Relaxed structures from a DFT study of a Ga dangling bond (backed by three N) near the interface of SiO2 on the polar faces of Al0.25Ga0.75N

They can include metastable forms and reference structures, such as a clean host or a free molecule. Learned potentials proposed many of the starting structures, and made any amorphous part.

A reaction's end (Al20ClGa59H7N75O73Si33), relaxed in r2SCAN:
268
Lattice="11.4786 0 0 -0.4415 11.4701 0 0.8757 -0.6175 24.9292" pbc="T T T"
N 8.489 7.176 0.495
N 2.292 8.851 0.454
N 4.62 11.065 0.577
N 9.401 4.159 0.683
N 6.237 4.897 0.745
N 3.291 5.724 0.717
N 0.157 6.452 0.701
N 5.417 7.938 0.684
N 1.031 3.4 0.844
N 10.749 9.568 0.846
N 7.783 10.328 0.84
N 1.879 0.424 0.863
N 10.372 1.135 0.926
N 7.223 1.907 0.862
N 4.129 2.699 0.944
Ga 10.289 7.716 1.232
Ga 4.091 9.306 1.216
Ga 6.79 0.087 1.341
Ga 3.743 0.851 1.304
Ga 11.152 4.705 1.335
Ga 8.028 5.406 1.254
Ga 1.916 7.038 1.266
Ga 7.217 8.519 1.305
Al 1.045 10.076 1.285
Ga 9.011 2.394 1.402
Ga 2.784 3.979 1.42
Al 5.016 6.178 1.374
Al 9.482 10.859 1.436
Al 0.591 1.662 1.454
Ga 5.906 3.171 1.493
N 8.036 5.453 3.241
N 10.276 7.726 3.211
N 4.107 9.231 3.218
N 1.101 9.991 3.2
N 6.775 0.091 3.293
N 3.727 0.858 3.278
N 0.627 1.65 3.317
N 8.975 2.409 3.346
N 11.171 4.696 3.282
N 5.007 6.224 3.275
N 1.973 7.02 3.253
N 7.16 8.489 3.254
N 9.445 10.799 3.309
N 5.91 3.209 3.406
N 2.809 4.003 3.354
Ga 1.951 0.335 3.873
Ga 10.326 1.128 3.926
Ga 4.122 2.657 3.938
Ga 1.033 3.441 3.942
Ga 9.393 4.213 3.92
Al 6.319 4.979 3.915
Al 3.262 5.753 3.903
Ga 0.165 6.488 3.871
Ga 8.516 7.227 3.888
Al 5.426 7.994 3.861
Al 2.383 8.767 3.879
Ga 10.783 9.506 3.862
Ga 7.661 10.278 3.912
Ga 4.575 11.026 3.912
Ga 7.21 1.875 3.959
N 1.942 0.344 5.819
N 6.328 4.976 5.81
N 3.234 5.76 5.806
N 0.191 6.456 5.847
N 8.529 7.25 5.842
N 5.42 8.032 5.774
N 2.409 8.743 5.807
N 10.78 9.515 5.81
N 10.325 1.115 5.861
N 7.194 1.839 5.895
N 4.116 2.652 5.878
N 0.999 3.448 5.873
N 9.446 4.217 5.868
N 7.626 10.312 5.871
N 4.603 11.012 5.879
Ga 8.983 2.398 6.448
Al 11.189 4.701 6.445
Al 1.932 6.988 6.419
Al 4.147 9.26 6.446
Ga 9.435 10.784 6.444
Al 6.769 0.089 6.481
Ga 3.704 0.843 6.474
Ga 0.622 1.626 6.469
Ga 5.901 3.186 6.477
Ga 2.785 3.962 6.451
Ga 8.084 5.468 6.507
Ga 5.013 6.252 6.492
Ga 10.308 7.746 6.457
Ga 7.183 8.508 6.493
Ga 1.062 10.036 6.451
N 11.193 4.672 8.329
N 1.94 6.965 8.324
N 6.768 0.106 8.379
N 3.68 0.884 8.429
N 0.659 1.579 8.414
N 8.981 2.38 8.367
N 5.87 3.22 8.43
N 2.818 3.919 8.389
N 10.286 7.77 8.407
N 4.188 9.236 8.36
N 1.076 10.098 8.418
N 9.446 10.769 8.38
N 8.04 5.446 8.459
N 5.065 6.25 8.485
N 7.148 8.479 8.461
Al 4.124 2.672 8.937
Ga 0.129 6.464 8.938
Ga 2.393 8.767 8.913
Al 1.968 0.371 9.048
Ga 10.316 1.103 8.97
Ga 7.214 1.907 9.023
Ga 1.036 3.393 9.031
Ga 9.423 4.163 8.995
Ga 3.285 5.684 9.026
Ga 7.668 10.282 9
Ga 4.568 11.044 9.032
Al 6.32 4.946 9.106
Ga 8.527 7.236 9.108
Al 5.432 8.012 9.142
Ga 10.786 9.54 9.068
N 4.094 2.718 10.773
N 10.309 1.12 10.875
N 9.438 4.099 10.898
N 0.177 6.485 10.866
N 2.376 8.696 10.852
N 7.707 10.283 10.918
N 2.005 0.39 11.001
N 7.26 1.91 10.98
N 0.993 3.313 10.981
N 6.303 4.917 11.049
N 3.218 5.72 11.022
N 4.543 11.02 11.021
N 8.556 7.223 11.063
N 5.359 8.082 11.127
N 10.837 9.579 11.063
Al 1.898 6.96 11.168
Ga 6.805 0.103 11.526
Ga 3.82 0.999 11.534
Ga 11.191 4.674 11.495
Ga 9.444 10.831 11.532
Al 0.559 1.537 11.559
Al 9.028 2.374 11.556
Ga 5.822 3.074 11.572
Ga 2.758 3.883 11.638
Ga 8.131 5.377 11.618
Ga 1.185 10.052 11.564
Ga 10.358 7.741 11.747
Ga 7.232 8.531 11.686
Al 3.959 9.332 11.671
Ga 5.003 6.22 11.772
O 5.036 1.932 13.035
O 2.722 9.71 13.134
O 11.734 0.938 13.174
O 9.337 2.125 13.243
H 2.784 3.729 13.154
O 11.199 5.156 13.247
H 10.625 7.892 13.248
O 6.963 -0.082 13.297
O 8.48 4.963 13.339
O 7.554 8.9 13.451
O 5.146 6.101 13.591
O 9.109 11.026 13.736
Si 10.317 1.069 13.953
Si 7.527 10.392 14.042
Si 9.855 5.149 14.141
O 3.3 7.606 14.579
Si 5.155 2.172 14.662
Si 3.045 9.194 14.697
O 6.286 3.348 14.827
H 0.773 5.928 14.812
Si 4.244 6.309 14.911
O 9.734 6.566 14.95
O 4.461 9.91 14.945
O 3.231 5.049 15.062
O 3.667 2.522 15.201
O 10.107 4.021 15.259
O 10.636 1.467 15.484
O 5.61 0.918 15.555
O 1.146 3.249 15.605
O 6.965 10.443 15.57
Si 2.707 3.69 15.778
O 7.623 5.536 15.921
O 1.948 9.482 15.857
Si 5.407 10.831 15.875
Si 11.068 2.968 15.992
Cl 0.869 6.383 16.018
Si 7.045 4.004 16.111
Si 8.805 6.661 16.243
O 5.065 6.546 16.325
O 8.59 8.267 16.534
O 10.948 9.587 16.67
O 8.11 2.969 16.753
O 5.877 4.209 17.221
Si 1.008 9.409 17.2
O 2.916 3.862 17.346
Si 9.482 9.358 17.36
O 4.926 10.503 17.374
O 10.636 3.058 17.561
O 8.657 10.737 17.634
Si 5.586 5.741 17.676
O 9.43 6.155 17.656
Si 9.083 2.952 18.068
O 1.146 8.059 18.124
O 1.448 10.64 18.185
O 6.92 6.258 18.499
Si 3.12 4.625 18.733
O 4.368 5.665 18.723
O 8.923 1.581 18.883
Si 8.448 5.768 18.893
O 9.86 8.87 18.863
Si 4.964 10.989 18.918
Si 8.505 0.033 18.96
O 1.829 5.549 19.037
O 4.494 0.854 19.11
O 8.602 4.158 19.053
O 6.928 -0.058 19.159
Si 1.446 7.078 19.401
Si 1.704 -0.37 19.743
O 3.42 3.412 19.745
O 4.503 9.71 19.824
O 2.118 1.173 20.002
Si 3.606 1.844 20.063
O 8.956 6.484 20.246
O 2.711 7.734 20.158
Si 9.964 9.82 20.186
O 11.211 10.837 20.159
O 8.676 10.775 20.275
O 11.627 6.892 20.367
Si 3.323 9.103 20.761
O 2.16 10.226 20.763
Si 10.199 7.118 21.073
O 10.042 8.71 21.337
O 4.372 1.912 21.482
O 5.808 -0.246 22.069
O 3.681 8.742 22.312
Si 5.259 1.165 22.583
O 10.092 6.444 22.572
O 6.181 8.636 23.147
O 5.349 4.186 23.233
O 1.574 7.321 23.236
O 11.486 4.28 23.285
O 2.755 4.707 23.337
O 6.45 1.939 23.374
O 10.2 1.919 23.378
O 8.782 4.105 23.381
O 7.398 6.251 23.401
O 1.549 0.897 23.496
O 4.683 6.615 23.533
Ga 6.019 10.372 23.512
O 8.206 -0.561 23.566
O 8.746 8.327 23.577
Si 2.695 8.405 23.573
O 10.341 10.353 23.611
O 4.13 0.646 23.711
Ga 7.02 3.722 23.726
Ga 1.194 5.582 23.673
Si 8.954 6.74 23.686
O 1.963 9.873 23.683
Si 10.212 3.464 23.794
Si 4.205 5.082 23.843
Si 6.152 7.24 23.835
Ga 11.283 0.596 23.874
Si 2.713 -0.046 24.03
Si 8.869 9.859 23.995
H 1.934 2.77 24.748
H 8.062 1.262 24.765
H 11.572 9.047 24.754
H 5.1 2.124 24.859

A reaction's end (Al20ClGa59H7N75O73Si33), relaxed in r2SCAN:
268
Lattice="11.4786 0 0 -0.4415 11.4701 0 0.8757 -0.6175 24.9292" pbc="T T T"
N 2.266 8.816 0.429
N 8.462 7.158 0.493
N 4.589 11.03 0.567
N 9.366 4.132 0.664
N 6.212 4.869 0.728
N 3.264 5.692 0.695
N 0.124 6.421 0.676
N 5.394 7.903 0.663
N 0.998 3.367 0.828
N 10.719 9.535 0.824
N 7.747 10.293 0.819
N 1.835 0.384 0.854
N 10.339 1.111 0.916
N 7.188 1.877 0.85
N 4.096 2.674 0.943
Ga 7.997 5.381 1.242
Ga 1.885 7.004 1.24
Ga 10.26 7.686 1.217
Ga 4.061 9.268 1.195
Ga 6.757 0.057 1.327
Ga 3.705 0.821 1.282
Ga 11.118 4.673 1.314
Ga 7.183 8.489 1.296
Al 1.013 10.037 1.266
Al 0.557 1.632 1.445
Ga 8.974 2.368 1.385
Ga 2.748 3.953 1.406
Al 4.986 6.147 1.355
Al 9.449 10.829 1.409
Ga 5.874 3.144 1.481
N 7.992 5.422 3.227
N 1.931 6.986 3.228
N 10.234 7.694 3.193
N 7.116 8.459 3.239
N 4.065 9.198 3.197
N 1.058 9.957 3.182
N 6.731 0.063 3.278
N 3.683 0.828 3.262
N 0.587 1.622 3.308
N 8.93 2.382 3.329
N 2.765 3.974 3.339
N 11.128 4.664 3.26
N 4.965 6.192 3.255
N 9.402 10.769 3.284
N 5.866 3.181 3.393
Ga 0.123 6.455 3.85
Al 5.38 7.961 3.844
Ga 10.738 9.475 3.84
Ga 1.909 0.301 3.857
Ga 10.279 1.099 3.9
Ga 7.164 1.849 3.945
Ga 4.077 2.629 3.922
Ga 0.99 3.416 3.928
Ga 9.351 4.185 3.904
Al 6.274 4.95 3.903
Al 3.221 5.723 3.886
Ga 8.472 7.196 3.87
Al 2.34 8.732 3.854
Ga 7.617 10.249 3.888
Ga 4.529 10.994 3.892
N 1.889 0.31 5.808
N 10.265 1.088 5.833
N 6.271 4.945 5.797
N 3.185 5.729 5.787
N 0.139 6.422 5.822
N 8.471 7.217 5.822
N 5.364 7.998 5.754
N 2.356 8.709 5.778
N 10.721 9.481 5.788
N 7.57 10.283 5.842
N 7.139 1.815 5.88
N 4.064 2.624 5.864
N 0.949 3.425 5.861
N 9.395 4.19 5.852
N 4.548 10.98 5.861
Ga 0.56 1.601 6.43
Ga 8.928 2.373 6.427
Ga 2.739 3.938 6.445
Al 11.134 4.675 6.438
Al 1.879 6.955 6.395
Ga 10.253 7.705 6.429
Al 4.089 9.223 6.425
Ga 1.007 9.991 6.422
Ga 9.375 10.756 6.409
Al 6.715 0.062 6.454
Ga 3.654 0.818 6.453
Ga 5.844 3.16 6.474
Ga 8.024 5.435 6.489
Ga 4.956 6.22 6.489
Ga 7.123 8.48 6.466
N 6.707 0.081 8.348
N 8.919 2.36 8.348
N 11.129 4.645 8.328
N 1.876 6.934 8.286
N 4.122 9.194 8.337
N 9.37 10.746 8.344
N 3.618 0.86 8.419
N 0.583 1.557 8.373
N 5.806 3.195 8.433
N 2.768 3.897 8.386
N 7.968 5.407 8.441
N 10.216 7.719 8.375
N 7.079 8.454 8.427
N 1.001 10.044 8.392
N 4.999 6.216 8.477
Al 1.881 0.334 8.949
Ga 10.245 1.075 8.938
Al 4.066 2.654 8.946
Ga 0.092 6.447 8.942
Ga 2.333 8.706 8.919
Ga 7.153 1.879 9.007
Ga 0.989 3.365 8.994
Ga 9.348 4.139 8.983
Ga 10.684 9.492 8.998
Ga 7.595 10.253 8.974
Ga 4.517 10.995 8.985
Al 6.252 4.923 9.12
Ga 3.204 5.681 9.053
Ga 8.445 7.201 9.068
Al 5.371 7.973 9.129
N 10.241 1.09 10.845
N 4.034 2.667 10.812
N 1.884 0.339 10.892
N 7.215 1.887 10.949
N 9.358 4.078 10.911
N 11.584 6.455 10.859
N 2.309 8.678 10.853
N 7.622 10.266 10.89
N 0.946 3.284 10.951
N 3.145 5.707 11.008
N 8.444 7.193 11.005
N 10.701 9.52 11
N 4.486 10.981 10.974
N 6.247 4.9 11.078
N 5.306 8.041 11.101
Ga 3.684 0.895 11.312
Ga 1.032 9.995 11.32
Ga 11.127 4.642 11.37
Al 1.817 6.954 11.446
Ga 6.729 0.097 11.507
Al 0.491 1.515 11.497
Al 8.97 2.333 11.544
Ga 9.354 10.807 11.509
Ga 5.793 3.059 11.61
Ga 8.072 5.378 11.641
Ga 2.709 3.882 11.653
Ga 10.231 7.691 11.689
Ga 7.156 8.514 11.664
Al 3.929 9.28 11.684
Ga 4.914 6.199 11.803
O 11.728 0.931 13.117
O 5.279 2.153 13.146
O 9.345 2.146 13.237
H 2.69 3.794 13.184
H 10.255 7.776 13.21
O 3.088 9.528 13.224
O 6.919 -0.081 13.273
O 11.198 4.968 13.252
O 8.569 5.178 13.389
O 7.509 8.911 13.426
H 0.468 5.592 13.488
O 5.014 6.126 13.638
Cl 1.547 7.079 13.586
O 9.087 11.042 13.678
Si 10.332 1.072 13.924
Si 7.497 10.407 14.011
Si 9.878 5.146 14.276
Si 5.367 2.399 14.739
Si 3.249 9.326 14.841
O 6.485 3.579 14.955
Si 4.396 6.381 15.11
O 3.852 2.763 15.207
O 10.109 6.489 15.175
O 3.847 7.89 15.211
O 4.321 10.469 15.15
O 10.164 3.931 15.272
O 10.75 1.443 15.445
O 3.178 5.305 15.371
O 1.25 3.34 15.647
O 7.004 10.507 15.553
O 5.899 1.215 15.704
O 1.922 9.5 15.794
Si 2.812 3.804 15.868
Si 5.973 -0.372 15.978
Si 11.19 2.925 16.001
O 7.965 5.475 16.09
Si 7.283 3.984 16.293
O 5.415 6.337 16.406
Si 9.082 6.646 16.416
O 8.733 8.232 16.605
O 10.968 9.683 16.721
O 8.313 2.87 16.857
Si 1.045 9.401 17.161
O 3.055 3.772 17.447
Si 9.537 9.384 17.446
O 6.183 4.119 17.479
O 5.222 10.693 17.498
O 10.822 2.996 17.585
Si 5.805 5.654 17.834
O 8.622 10.696 17.765
O 9.682 6.204 17.852
O 1.126 7.955 17.948
Si 9.292 2.89 18.163
O 1.55 10.551 18.217
O 7.121 6.223 18.646
Si 3.237 4.629 18.786
O 4.519 5.631 18.798
O 9.959 8.874 18.93
Si 5.549 -0.373 19.049
O 9.16 1.538 19.015
O 1.95 5.584 18.967
Si 8.649 5.741 19.026
Si 8.602 0.032 19.127
O 8.843 4.13 19.122
O 4.592 0.934 19.196
Si 1.496 7.097 19.298
O 7.039 0.083 19.435
Si 1.788 -0.348 19.733
O 4.596 9.765 19.85
O 2.156 1.215 19.917
O 3.467 3.471 19.872
O 2.725 7.87 20.004
Si 3.633 1.886 20.111
O 11.301 10.861 20.168
O 11.74 6.859 20.349
Si 10.093 9.806 20.259
O 9.089 6.455 20.397
O 8.783 10.722 20.407
Si 3.378 9.156 20.735
O 2.267 10.331 20.801
Si 10.365 7.105 21.151
O 10.259 8.699 21.402
O 4.305 1.902 21.574
O 5.764 -0.267 22.09
O 3.673 8.688 22.273
Si 5.229 1.14 22.626
O 10.217 6.452 22.667
O 6.172 8.606 23.13
O 5.34 4.16 23.212
O 1.568 7.281 23.202
O 8.77 4.085 23.349
O 11.491 4.204 23.272
O 2.738 4.685 23.313
O 6.432 1.91 23.4
O 10.156 1.881 23.366
O 7.416 6.233 23.38
O 1.527 0.862 23.477
O 4.682 6.581 23.509
O 8.745 8.31 23.526
Si 2.684 8.368 23.537
Ga 5.994 10.336 23.514
O 8.177 -0.584 23.552
Ga 1.165 5.545 23.65
O 10.316 10.337 23.615
Ga 7.009 3.699 23.714
Si 8.971 6.729 23.682
O 1.955 9.837 23.652
O 4.112 0.607 23.758
Si 10.189 3.428 23.775
Si 4.189 5.052 23.819
Si 6.152 7.206 23.812
Ga 11.26 0.578 23.864
Si 2.683 -0.085 24.023
Si 8.841 9.836 23.977
H 1.901 2.736 24.731
H 11.543 9.009 24.731
H 8.021 1.234 24.753
H 5.071 2.109 24.861

A reaction's end (Al20ClGa59H7N75O73Si33), relaxed in HSE06:
268
Lattice="11.4786 0 0 -0.4415 11.4701 0 0.8757 -0.6175 24.9292" pbc="T T T"
N 8.491 7.183 0.499
N 2.296 8.852 0.463
N 4.62 11.068 0.592
N 9.401 4.164 0.692
N 3.292 5.726 0.723
N 0.16 6.455 0.711
N 5.418 7.941 0.696
N 6.236 4.9 0.751
N 1.881 0.426 0.877
N 10.369 1.141 0.937
N 7.221 1.911 0.873
N 1.031 3.402 0.855
N 10.752 9.571 0.854
N 7.781 10.327 0.855
N 4.129 2.7 0.954
Ga 10.291 7.72 1.236
Ga 4.092 9.308 1.223
Ga 6.79 0.091 1.349
Ga 3.744 0.854 1.316
Ga 11.152 4.707 1.34
Ga 8.025 5.412 1.254
Ga 1.918 7.041 1.271
Ga 7.217 8.518 1.31
Al 1.047 10.077 1.288
Ga 9.009 2.4 1.408
Ga 2.785 3.981 1.425
Al 5.016 6.18 1.378
Al 9.483 10.862 1.44
Al 0.589 1.664 1.46
Ga 5.904 3.176 1.5
N 8.032 5.457 3.241
N 10.272 7.728 3.213
N 4.104 9.235 3.222
N 1.1 9.992 3.204
N 6.771 0.095 3.299
N 3.726 0.862 3.286
N 0.625 1.653 3.322
N 8.971 2.413 3.35
N 11.168 4.7 3.285
N 5.003 6.226 3.278
N 1.97 7.022 3.256
N 7.157 8.491 3.257
N 9.442 10.801 3.312
N 5.906 3.212 3.411
N 2.806 4.007 3.358
Ga 1.949 0.336 3.872
Ga 10.322 1.131 3.922
Ga 4.119 2.663 3.94
Ga 1.029 3.446 3.94
Ga 9.389 4.217 3.919
Al 6.317 4.983 3.915
Al 3.259 5.758 3.905
Ga 0.163 6.49 3.871
Ga 8.511 7.229 3.888
Al 5.421 7.996 3.861
Al 2.382 8.767 3.881
Ga 10.78 9.508 3.859
Ga 7.656 10.281 3.91
Ga 4.572 11.028 3.914
Ga 7.207 1.878 3.961
N 1.937 0.347 5.817
N 6.322 4.978 5.809
N 3.229 5.763 5.807
N 0.186 6.46 5.845
N 8.522 7.253 5.839
N 5.415 8.034 5.771
N 2.403 8.746 5.807
N 10.773 9.517 5.807
N 10.318 1.119 5.855
N 7.188 1.842 5.894
N 4.11 2.655 5.878
N 0.994 3.451 5.87
N 9.439 4.22 5.865
N 7.62 10.314 5.866
N 4.596 11.015 5.877
Ga 8.978 2.401 6.441
Ga 2.779 3.965 6.446
Al 11.183 4.703 6.439
Al 1.927 6.99 6.416
Ga 10.3 7.748 6.449
Al 4.143 9.261 6.44
Ga 1.054 10.039 6.444
Ga 9.427 10.788 6.433
Al 6.763 0.092 6.476
Ga 3.698 0.846 6.468
Ga 0.615 1.629 6.46
Ga 5.894 3.189 6.473
Ga 8.077 5.471 6.501
Ga 5.008 6.255 6.487
Ga 7.175 8.512 6.487
N 11.184 4.673 8.321
N 1.932 6.969 8.323
N 6.758 0.109 8.372
N 3.673 0.887 8.421
N 0.648 1.583 8.403
N 8.973 2.383 8.358
N 5.862 3.224 8.424
N 2.81 3.922 8.383
N 10.274 7.77 8.396
N 4.18 9.238 8.352
N 1.065 10.1 8.41
N 9.434 10.772 8.367
N 8.031 5.447 8.451
N 5.058 6.252 8.476
N 7.138 8.481 8.452
Al 4.116 2.675 8.928
Ga 0.118 6.466 8.924
Ga 2.387 8.773 8.9
Al 1.958 0.378 9.027
Ga 10.307 1.105 8.955
Ga 7.205 1.91 9.011
Ga 1.028 3.396 9.019
Ga 9.413 4.165 8.983
Ga 3.281 5.686 9.016
Ga 10.768 9.541 9.047
Ga 7.656 10.284 8.987
Ga 4.56 11.044 9.021
Al 6.311 4.948 9.102
Ga 8.513 7.236 9.097
Al 5.424 8.013 9.135
N 4.083 2.718 10.765
N 2.36 8.705 10.842
N 10.297 1.119 10.856
N 9.428 4.104 10.885
N 0.166 6.488 10.85
N 7.694 10.287 10.902
N 1.993 0.394 10.981
N 7.25 1.912 10.965
N 0.982 3.319 10.966
N 6.291 4.918 11.043
N 3.208 5.727 11.007
N 8.54 7.223 11.048
N 10.813 9.581 11.038
N 4.531 11.021 11.007
Al 1.886 6.965 11.137
N 5.348 8.083 11.116
Ga 6.794 0.105 11.511
Ga 3.807 0.996 11.504
Al 0.545 1.544 11.533
Al 9.02 2.376 11.533
Ga 11.179 4.678 11.485
Ga 1.152 10.057 11.493
Ga 9.428 10.836 11.52
Ga 5.813 3.075 11.563
Ga 2.747 3.888 11.622
Ga 8.122 5.378 11.609
Ga 10.342 7.74 11.725
Ga 7.221 8.536 11.668
Al 3.948 9.332 11.672
Ga 4.991 6.223 11.764
O 5.04 1.958 13.029
O 11.729 0.94 13.144
H 2.776 3.74 13.143
O 2.792 9.664 13.143
O 9.339 2.132 13.217
O 11.186 5.168 13.232
H 10.6 7.895 13.232
O 6.95 -0.087 13.278
O 8.481 4.975 13.33
O 7.553 8.912 13.428
O 5.126 6.105 13.583
O 9.101 11.038 13.689
Si 10.316 1.077 13.922
Si 7.524 10.4 14.017
Si 9.852 5.149 14.136
O 3.313 7.591 14.645
Si 5.159 2.172 14.658
Si 3.073 9.178 14.714
O 6.29 3.341 14.849
H 0.762 5.931 14.796
Si 4.254 6.291 14.924
O 9.729 6.556 14.957
O 4.479 9.889 15
O 3.24 5.032 15.069
O 3.671 2.513 15.201
O 10.119 4.013 15.241
O 5.61 0.91 15.536
O 10.64 1.464 15.451
O 1.155 3.235 15.605
O 6.988 10.46 15.551
Si 2.713 3.678 15.782
O 1.945 9.48 15.845
O 7.634 5.514 15.94
Si 5.433 10.836 15.884
Si 11.074 2.958 15.974
Cl 0.867 6.37 16.004
Si 7.056 3.984 16.13
O 5.093 6.503 16.33
Si 8.81 6.644 16.256
O 8.596 8.248 16.554
O 10.947 9.577 16.677
O 8.127 2.952 16.759
Si 1.012 9.398 17.19
O 2.92 3.852 17.349
O 5.902 4.181 17.252
Si 9.485 9.344 17.372
O 4.992 10.529 17.397
O 10.648 3.037 17.544
Si 5.606 5.714 17.688
O 9.438 6.138 17.664
O 8.649 10.713 17.655
Si 9.103 2.935 18.067
O 1.155 8.049 18.115
O 1.45 10.628 18.176
O 6.935 6.232 18.515
Si 3.129 4.615 18.733
O 4.382 5.646 18.725
O 8.949 1.565 18.883
Si 8.464 5.746 18.901
O 9.872 8.864 18.871
Si 4.994 10.994 18.942
Si 8.522 0.023 18.981
O 1.843 5.547 19.037
O 4.517 0.852 19.128
O 8.63 4.139 19.057
O 6.95 -0.052 19.217
Si 1.456 7.074 19.394
Si 1.717 -0.379 19.73
O 3.423 3.402 19.746
O 4.52 9.709 19.832
O 2.131 1.162 19.988
Si 3.615 1.838 20.066
O 2.722 7.736 20.144
O 8.977 6.466 20.247
Si 9.984 9.812 20.189
O 11.23 10.825 20.158
O 8.705 10.773 20.29
O 11.642 6.888 20.367
O 2.174 10.22 20.748
Si 3.333 9.098 20.756
Si 10.212 7.111 21.072
O 10.059 8.701 21.338
O 4.364 1.911 21.491
O 5.807 -0.233 22.098
O 3.675 8.735 22.309
Si 5.251 1.175 22.598
O 10.088 6.452 22.576
O 5.362 4.219 23.23
O 6.175 8.643 23.17
O 11.484 4.293 23.3
O 2.765 4.714 23.349
O 1.583 7.323 23.257
O 10.21 1.931 23.389
O 6.43 1.959 23.388
O 8.783 4.111 23.397
O 7.4 6.263 23.412
O 1.548 0.893 23.523
Ga 6.023 10.379 23.53
O 8.207 -0.557 23.593
O 4.68 6.63 23.554
O 8.744 8.335 23.584
Si 2.704 8.404 23.581
O 10.339 10.357 23.642
O 4.125 0.657 23.726
Ga 7.02 3.733 23.73
Ga 1.204 5.583 23.684
Si 8.954 6.75 23.69
O 1.981 9.875 23.7
Si 10.213 3.474 23.804
Si 6.154 7.246 23.849
Ga 11.281 0.601 23.885
Si 4.212 5.094 23.85
Si 2.716 -0.044 24.048
Si 8.868 9.861 24.015
H 8.06 1.264 24.779
H 1.932 2.763 24.761
H 11.574 9.056 24.764
H 5.104 2.118 24.871
